Q: What does DFT (PBEsol) give for a 2D sheet of WMoSe3Te (remark: doubtful)?
A: The electron affinity is 4.0 eV.

Q: What does HSEsol give for a 2D sheet of ScSbSeTe2 (remark: doubtful)?
A: The electron affinity is 4.2 eV.

Task: estimate the PBE+D3(BJ) result for the (0001) surface plane of β-silicon nitride (5.8-Å-thick slab).
Answer: electron affinity 3.8 eV
Measurements on Si3N4 (amorphous) find an electron affinity of 2.1 eV.

Task: estimate the RPBE result for a 2D sheet of WMoTe4 (tungsten molybdenum telluride) in No. 8 (layer count 2) (remark: doubtful).
Answer: electron affinity 3.6 eV

Task: estimate the DFT (PBEsol) result for the (11-20) surface plane of Cd5S3SeTe in No. 160 (4.2-Å-thick slab).
Answer: electron affinity 3.7 eV

Q: What does DFT-LDA give for a 2D sheet of chromium silicon telluride in No. 148 (1L nanosheet)?
A: The electron affinity is 4.8 eV.

Task: estimate the DFT (PBEsol) result for a 2D sheet of zirconium disulfide (at an in-plane biaxial strain of -0.75%).
Answer: electron affinity 5.4 eV

Task: estimate the DFT (r2SCAN) result for the (010) surface of Sc3In2N5 in Immm (4.5 Å film).
Answer: electron affinity 2.2 eV

Task: estimate the DFT-LDA result for the (010) surface of Si2GeN4 in P21/m (4.4 Å film).
Answer: electron affinity 5.5 eV

Task: estimate the DFT (PBEsol) result for the (11-20) surface of AgGaO2 in P3m1 (7.8 Å film).
Answer: electron affinity 5.3 eV

Q: What does DFT (PBEsol) give for the (11-20) surface of GaInAsSb in P3m1 (6.5 Å film)?
A: The electron affinity is 4.4 eV.

Q: What does HSE06@PBE give for a 2D sheet of MoSTe in No. 160 (layer count 2) (remark: doubtful)?
A: The electron affinity is 3.0 eV.